| Crystal | System | Functional | Remark | Result |
|---|---|---|---|---|
| non-crystalline TiO₂ with 4.1 surface OH groups per square nanometer | reaction O-H* + Hf(NMe2)4 → O-Hf(NMe2)3* + HNMe2 (Hf(NMe2)4 = tetrakis(dimethylamido)hafnium) at a full inhibitor layer of butanethiol (bound by BuSH + OH* → C4H9S* + H2O; 2.7 per nm²), 1.46 nm² supercell | rev-vdW-DF2//r2SCAN+rVV10 | not checked against measurements; a surface atom is drawn up, over an unknown barrier; one patch of a glass that a learned potential made | final-state energy with products adsorbed, relative to reactants at infinite separation -1.69 eV; energy of the separated products relative to the separated reactants -0.91 eV |
| amorphous In-Ga-Zn oxide (In:Ga:Zn = 2:1:3) | O atom (neighbours Ga at 1.86 Å (which has 4 O), In at 2.16 Å (5 O), In at 2.23 Å (6 O), In at 2.33 Å (6 O); 2.77 Å from the defect) at an O vacancy (charge +1; the missing O was bonded to 2 In, 1 Ga and 1 Zn; nearest metals Ga at 1.8 Å, In at 2.3 Å, In at 2.4 Å, Zn at 2.5 Å and Ga at 3.2 Å) | r²SCAN | a learned potential made the glass; it may ionize in a larger cell; this form is never the stable one in HSE06 | s-channel spin population in the atom's projector augmented-wave sphere 0.006 electrons; p-projected spin density integrated over the atomic PAW sphere 0.033 electrons |
| single gas-phase pair of neutral Ca and V atoms | lowest electronic state found, unrestricted calculation | scalar-relativistic LDA | unlike r2SCAN's | Nα − Nβ at R = 1.5 Å 3 |
| tetragonal SrTiO₃(001) exposing a bare TiO₂ surface plane | etch step CH3F(g) → CH3 (on 1 O) + F (on 1 Ti) (CH3F breaking its C-F bond), 1.21 nm² surface cell | transition-state theory on RPBE//r2SCAN+rVV10 | not checked against measurements | log10(rate/s⁻¹) per free site, from the gas at 1 Torr and 25 °C -27.5; log10(rate/s⁻¹) per free site, from the gas at 1 Torr and 250 °C -14.9; log10(rate/s⁻¹) per free site, from the gas at 1 Torr and 600 °C -8.0 |